Simulation summary

We ran r2SCAN+rVV10 on Ti3Sn3Os2O16 (Pmm2) and found that its largest local moment is 0.77 Bohr magnetons and its magnetization is 0.00 T.
We ran r2SCAN+rVV10 on LiCr4Mo(CO)20(C2HNF2)3(CN)F2 (P1, no. 1) (remark: the magnetic order is undecided) and found that its largest local moment is 1.86 Bohr magnetons, its magnetization is 0.05 T and its energy advantage of parallel spin alignment over the best alternative arrangement is 0.0 meV per magnetic atom.
When TcIn15Al16Sb31Te (Cm, no. 8) is calculated with r2SCAN+rVV10, the largest local moment is 3.14 Bohr magnetons and the magnetization is 0.03 T.
When yttrium hypocarbide electride (R-3m, no. 166) is calculated with r2SCAN+D4, the largest local moment is 0.02 Bohr magnetons, the magnetization is 0.05 T and the absolute spin polarisation at the Fermi level is 5 %.
We ran PBEsol on Sr16AuZr7O32 (P-1, no. 2) (remark: the magnetic order is undecided) and found that its largest local moment is 0.29 Bohr magnetons, its magnetization is 0.01 T and its energy advantage of parallel spin alignment over the best alternative arrangement is 0.0 meV per magnetic atom.
We ran r2SCAN on NaGdRu3Si2As (P4/nmm) (remark: the magnetic order is undecided) and found that its largest local moment is 7.08 Bohr magnetons, its magnetization is 0.60 T, its absolute spin polarisation at the Fermi level is 10 % and its energy advantage of parallel spin alignment over the best alternative arrangement is 0.0 meV per magnetic atom.
We ran r2SCAN+rVV10 on GdBi11Ge12Te36 (P3, no. 143) (remark: the magnetic order is undecided) and found that its largest local moment is 7.03 Bohr magnetons, its magnetization is 0.04 T and its energy advantage of parallel spin alignment over the best alternative arrangement is 0.0 meV per magnetic atom.
We ran r2SCANh on Al5Cr2V5O18 (P-1) and found that its largest local moment is 2.39 Bohr magnetons, its magnetization is 0.00 T and its energy advantage of parallel spin alignment over the best alternative arrangement is -29 meV per magnetic atom.
We ran r2SCAN+U on Ba4Ni4SiO3(PO4)(P2O7)3 (P1, no. 1) (remark: the magnetic order is undecided) and found that its largest local moment is 1.75 Bohr magnetons, its magnetization is 0.10 T and its energy advantage of parallel spin alignment over the best alternative arrangement is 0.0 meV per magnetic atom.
We ran r2SCAN on CrTi2N3 (P4/nmm) and found that its largest local moment is 2.27 Bohr magnetons, its magnetization is 0.00 T, its absolute spin polarisation at the Fermi level is 0.00 % and its energy advantage of parallel spin alignment over the best alternative arrangement is -48 meV per magnetic atom.
We ran r2SCAN on CuTiS2 (R3m, no. 160) (remark: the magnetic order is undecided) and found that its largest local moment is 0.16 Bohr magnetons, its magnetization is 0.04 T, its absolute spin polarisation at the Fermi level is 20 % and its energy advantage of parallel spin alignment over the best alternative arrangement is 1 meV per magnetic atom.
When Rh2Ti2V2N3 (P-3m1, no. 164) is calculated with r2SCAN (remark: the magnetic order is undecided), the largest local moment is 0.55 Bohr magnetons, the magnetization is 0.00 T, the absolute spin polarisation at the Fermi level is 0.00 % and the energy advantage of parallel spin alignment over the best alternative arrangement is -4 meV per magnetic atom.